Simulation summary

intermetallic CuIn₂ in R3m by vdW-DF-cx (remark: doubtful: it includes the strain energy of another functional's geometry) => ΔEf 0.14 eV/atom
gallium scandium nitride (GaSc₃N₄) in Pm by DFT-PBE => computed band gap 1.13 eV
hafnium zirconium oxide (HfZrO₄) in P3̄m1, [11̄00]–[112̄0] shear strain: +4.5% by PBE+D3(BJ) => E_strain 12.21 meV/atom, τ_shear 6.186 GPa
fcc Fe by DFT-PBEsol (remark: not the ground state; doubtful) => incompressibility 321 GPa [observed: bulk modulus = 127 GPa (fcc, zero-pressure value from linear pressure fit, synchrotron X-ray diffraction)]
intermetallic Mn₃Fe₃GaBi in P6̄m2, ε = -3% along [0001], all other strain components zero by AM05 => total magnetic moment per atom 1.44 Bohr magnetons per atom
NaLuSe2 in R-3m by DFT-PBE => wavenumber of the lowest-lying optical phonon at the Brillouin zone centre (negative if imaginary) 101.9 cm-1
Ga₂AlSbAs₂ in P3m1 by MACE-MPA-0 (machine-learned potential) => Hill-averaged shear modulus GH 26.90 GPa, isotropic Young's modulus in the Voigt–Reuss–Hill (VRH) scheme 69.46 GPa, elastic stiffness c11 96.44 GPa, elastic stiffness c12 35.98 GPa, elastic stiffness c13 30.76 GPa, elastic stiffness c33 111.9 GPa
indium copper oxide (InCu₇O₄) in C2/m, +3.6% equibiaxial strain in (001) by DFT-PBE => volume per atom 15.0 Å³ per atom